Simulation summary

When PaNBr (space group #166) is calculated with r2SCAN+rVV10, the electron effective mass is 9.40 m_0.